| formula | symmetry | system | functional | remark | result |
|---|---|---|---|---|---|
| monoclinic HfO₂ | - | interstitial copper atom, charge -1, atom: Hf with 7 O at 2.09 to 2.31 Å and 1 Cu at 2.54 Å, 2.5 Å from the defect | r2SCAN ΔSCF | such values missed their lab check, which had only other elements; the frozen core may make Hf's shifts 10 to 20% too large | ΔBE(Hf 4f) vs. defect-free bulk -1.26 eV; initial-state contribution to the Hf 4f core-level shift relative to the perfect crystal -0.70 eV; screening contribution to the Hf 4f binding-energy shift with respect to the pristine crystal -0.56 eV |
| amorphous HfO2 between TiN(001) electrodes with 5.2 more O per nm² | - | Hf atom (bonded to 6 O at 2.05 to 2.19 Å; 3.0 Å from the defect's centre; 2.9 Å into the amorphous HfO2 from the electrode's outer plane) at an N vacancy (in the electrode's outer plane) in a stack | r2SCAN ΔSCF | atoms' shifts narrowly missed their lab check; one small model of the interface; the stack has a lower, rebuilt form; atoms move off their sites; the shift's zero is unsure by a few tenths of an eV; the frozen core made Hf's shifts 21% too large in test molecules | Hf 4f core-level shift relative to the mean binding energy 3 to 5.5 Å from the metal in defect-free amorphous HfO₂ 0.24 eV |
| a-HfO₂ on a-Al₂O₃ | - | Hf atom (bonded to 6 O at 2.00 to 2.44 Å and 1 Hf at 3.60 Å; 1.9 Å from the defect's centre; 3.7 Å into the amorphous HfO2 from the interface) at an O vacancy (charge 0; 4.1 Å into the amorphous HfO2 from the interface) in a stack | r2SCAN ΔSCF on HSE06 geometries | atoms' shifts narrowly missed their lab check; one small model of the interface; the frozen core made Hf's shifts 21% too large in test molecules | ΔEB(Hf 4f) referenced to the average line position inside the a-HfO₂ layer without the defect -0.83 eV |
| HfZrO4 | Pc | vacancy of Hf, polar orthorhombic phase, Hf and Zr in alternate (001) planes, charge -4, atom: Hf with 7 O at 2.05 to 2.23 Å, 3.5 Å from the defect | HSE06 ΔSCF on r2SCAN geometries | such values missed their lab check, which had only other elements; the frozen core may make Hf's shifts 10 to 20% too large | ΔBE(Hf 4f) vs. defect-free bulk -0.82 eV |